PBEsol predicts that Mg3ZnF8 (Immm) has a calculated VBM–CBM gap of 5.39 eV.

PBEsol predicts that hexagonal La2O2S (P-3m1) (at 2 GPa) has a lowest ω_opt(Γ) (< 0 if imaginary) of 108.3 cm-1, a lattice thermal conductivity (κxx + κyy + κzz)/3 at room temperature of 13.62 W/(m K), a lattice contribution to the thermal conductivity normal to the c axis at room temperature of 14.97 W/(m K), a κL,c(300 K) of 10.93 W/(m K) and an isotropic average of the lattice thermal conductivity tensor at room temperature in the absence of isotopic disorder of 13.65 W/(m K). Experimentally, La2O2S (hexagonal, P-3m1) at ambient pressure has a thermal conductivity of 0.05 W/(cm K) (single crystal).